DFT results

SiO2(101) (α-cristobalite, 4.9 single silanols/nm²), band of the Si-O stretch of OH bonded to Al and Si (one mode per cell) at the reacting site before the step Al-O-H* + Hf(NMe2)4 → Al-O-Hf(NMe2)3* + HNMe2 (earlier: AlMe3 monomer binds at O-H and loses Me as CH4, then H2O replaces the grafted group's Me with OH, releasing CH4 (twice)), 1.6 nm² supercell by r2SCAN+rVV10 (remark: such values missed their lab check in r2SCAN+rVV10; less sure, as it couples to atoms that were held) → harmonic wavenumber 824 cm-1, harmonic wavenumber with D in place of H 790 cm-1
cubic BAs (space group F-43m), vacancy of B next to interstitial H, charge 0, C3v symmetry, local vibrational mode: the highest of 2, mainly a stretch of As-H by HSE06 at r2SCAN's lattice → harmonic wavenumber (64-site cell, one k-point) 2137 cm-1
bare (111)-oriented Rh, band of the C-H stretch of CH3 bonded to C (the lower in wavenumber of 2 such; one mode per cell) at the reacting site before the step Et* + H* → C2H6 (earlier: C2H6 dissociates at a bond to H), 1.0 nm² supercell by rev-vdW-DF2 (remark: such values missed their lab check in r2SCAN+rVV10) → harmonic wavenumber 2701 cm-1
otherwise H-covered Si(110), band of the Si-H stretch of SiH bonded to three Si (2 modes per cell) beside the reacting site before the step Si2H6(g) → SiH3* + SiH3* (at two bonded surface atoms (bare Ge and bare Ge)), 1.3 nm² cell by rev-vdW-DF2 → harmonic wavenumber (intensity-weighted mean) 2063 cm-1
bare germanium (001) surface with a 2×1 reconstruction, band of the scissor of BH2 bonded to two Ge (one mode per cell) at the reacting site after the step BH3(g) → BH2* + H* (at the two atoms of one dimer (bare Ge and bare Ge)), 2.6 nm² supercell by rev-vdW-DF2 (remark: other bonds also changed, which the equation doesn't show; the product may have lower forms) → harmonic wavenumber 1037 cm-1
zircon (ZrSiO4), P_Si–H_i pair, charge 0, Cs symmetry, local vibrational mode: the 3rd highest of 5, a bend or wag of H across its bond to P by r2SCAN (remark: may lie within the host's longitudinal optical band) → harmonic wavenumber 1130 cm-1
hydroxylated α-Al2O3(0001) (15.3 bridging OH/nm²), band of the Al-O stretch of OH bonded to two Al (mixed with the bend of OH bonded to two Al; one mode per cell) at the reacting site after the step O-H* + (O)2HfCl2* → (O)3HfCl* + HCl (earlier: HfCl4 binds at O-H and loses Cl as HCl, then the grafted group loses Cl as HCl to another O-H), 1.4 nm² supercell by r2SCAN+rVV10 (remark: such values missed their lab check in r2SCAN+rVV10; the product may have lower forms; less sure, as it couples to atoms that were held) → harmonic wavenumber 693 cm-1
InGaZnO4 (amorphous, surface OH: 6.9 nm⁻²), loss peak (mostly the Si-H stretch of SiH3 bonded to O; the lower in wavenumber of 2 such) in the infrared difference spectrum (after less before, reacting groups only, field normal to the surface, 20 cm-1 line width) of the step O-SiH3* + H2O → O-SiH2(OH)* + H2 (earlier: SiH3(NiPr2) binds at O-H and loses NiPr2 as HNiPr2), 1.2 nm² supercell by r2SCAN+rVV10 (remark: such values missed their lab check in r2SCAN+rVV10; one small patch, and a learned potential made the glass; the product may have lower forms) → harmonic wavenumber 2167 cm-1